First-principles data

Ta4VCrC4 [R-3m] / r²SCAN+rVV10 / D(E) averaged from about 0.4 eV below to about 0.4 eV above E_F 0.379 states/eV per atom / degree of spin polarisation around E_F 19.27 % / max. atomic spin moment m_s 2.120 μB
Sc2O(110) surface [I41/amd], 10.8 Å film / HSE12s (remark: doubtful: it includes the strain energy of another functional's geometry) / E_surf 1.68 J/m^2
ordered Ga0.75Al0.25P0.5As0.5 [Amm2], silicon-on-aluminum substitution (Si(Al)), 1 in 4 / HSE / calculated largest energy gap near the Fermi level 1.730 eV / calculated HOMO-LUMO gap 0.000 eV
Li2CrCl4 [C2/c] / HSE (remark: not the ground state) / calculated HOMO-LUMO gap 3.224 eV / max. atomic spin moment m_s 3.616 μB
SrSnS2 [P21/m], (001) surface, 11.8 Å film / GGA-PBEsol / calculated smallest valence-to-conduction band gap at the same k-point 0.639 eV
CrCoIr2 [P4/mmm] / PBEsol+DMFT / calculated energy band gap 0.00 eV
ordered Sn0.25Si0.75 [Pm] / r²SCAN+SOC / D(E) averaged from about 0.4 eV below to about 0.4 eV above E_F 0.102 states/eV per atom
Y4ZnGa3 [Imm2], (100) surface, 9.9 Å film / HSE (remark: doubtful: it includes the strain energy of another functional's geometry) / E_surf 1.27 J/m^2